BiSbSeTe<sub>2</sub> [C2/m], ultrathin sheet, layer number N = 1 | DFT-LDA | IP: 5.37 eV
AlInN<sub>4</sub>Sc<sub>2</sub> [C2/m], (010) slab, 7.9 Å thick film | DFT (PBE) | surface formation energy: 2.06 J/m²
GeO<sub>6</sub>SnZn<sub>2</sub> [R3], substitutional F impurity at the O site (F<sub>O</sub>) (4-fold site), on 1 of 24 sublattice sites | DFT (r2SCAN) | calculated largest spacing between adjacent energy levels near the Fermi level: 1.454 eV | calculated HOMO-LUMO energy gap ΔE<sub>HL</sub>: 0.000 eV
Ru (elemental ruthenium), (0001) slab, 12.9 Å thick film | MACE-MPA-0 (machine-learned potential) | surface formation energy: 2.68 J/m²
W2S3Te [Pmn21], Br substituting for Te, 1 in 4 | PBE+D3(BJ) | a-axis lattice constant: 3.218 Å | lattice constant b: 5.540 Å | lattice parameter c: 12.69 Å | average of the 3 shortest interatomic distances from the doping site: 2.649 Å | atomic volume change ΔΩ/Ω<sub>0</sub>: -1.370 %
AlGaInP<sub>3</sub> [Cm], (010) slab, 7.9 Å thick film | DFT (PBE) | IP: 5.48 eV
BiPO<sub>4</sub> (bismuth orthophosphate) [Cmcm], (001) slab, 7.2 Å thick film | DFT (PBEsol) | E<sub>vac</sub> − E<sub>CBM</sub>: 3.18 eV
Ca4PSbO [I4mm], neutral Ca vacancy (6-fold site), 35-atom cell, from the pure elements | LAK (remark: doubtful: it includes the strain energy of another functional's geometry) | energy of formation: 4.10 eV